Simulation summary

formula; space group; system; functional; electronic density of states near the Fermi level (within about 0.4 eV) [states/eV per atom]; degree of spin polarisation around EF [%]; total spin magnetic moment of the cell [μ_B]; maximum local spin moment [μ_B]
D03 GaFe3; Fm-3m, cubic; germanium incorporated on the iron sublattice (next to 8 Fe), 4.17% Ge; DFT-PBEsol; 1.017; -27.53; 42.59; 2.476